Simulation summary

Formula; Space group; Theory; Result
V5MoRu2; I4/mmm; DFT-r2SCAN; "elastic stiffness C11 458 GPa; elastic stiffness C12 146 GPa; elastic stiffness C13 146 GPa; elastic stiffness C33 455 GPa; elastic stiffness C44 85.2 GPa; elastic stiffness C66 83.4 GPa"
Nd2OSeF2; P63/m; DFT-r2SCAN; "elastic stiffness C11 141 GPa; elastic stiffness C12 56.5 GPa; elastic stiffness C13 57.3 GPa; elastic stiffness C33 189 GPa; elastic stiffness C44 49.3 GPa"
RhHf3S6; R-3; DFT-r2SCAN; "elastic stiffness C11 150 GPa; elastic stiffness C12 35.3 GPa; elastic stiffness C13 38.7 GPa; elastic stiffness C33 116 GPa; elastic stiffness C44 38.3 GPa; elastic stiffness C14 -0.4 GPa"
SrMg5In2; Immm, #71; DFT-r2SCAN; "elastic stiffness C11 54.9 GPa; elastic stiffness C12 20.5 GPa; elastic stiffness C13 29.5 GPa; elastic stiffness C22 80.8 GPa; elastic stiffness C23 15.0 GPa; elastic stiffness C33 71.4 GPa"
Pt2HfIn; P6_3/mmc, #194; DFT-r2SCAN; "elastic stiffness C11 283 GPa; elastic stiffness C12 152 GPa; elastic stiffness C13 127 GPa; elastic stiffness C33 281 GPa; elastic stiffness C44 28.9 GPa"
SrLaTa2O3N3; P1, #1; DFT-r2SCAN; "elastic stiffness C45 2.9 GPa; elastic stiffness C46 -3.3 GPa; elastic stiffness C56 -2.5 GPa"
Co3(PO4)2·8H2O; C2/m, #12; r2SCAN+U+rVV10; "elastic stiffness C44 27.4 GPa; elastic stiffness C55 48.1 GPa; elastic stiffness C66 20.5 GPa; elastic stiffness C15 11.4 GPa; elastic stiffness C25 -1.2 GPa; elastic stiffness C35 5.3 GPa"
Pt2CuZn6; C2/m, #12; DFT-r2SCAN; "elastic stiffness C11 204 GPa; elastic stiffness C12 131 GPa; elastic stiffness C13 102 GPa; elastic stiffness C22 171 GPa; elastic stiffness C23 134 GPa; elastic stiffness C33 201 GPa"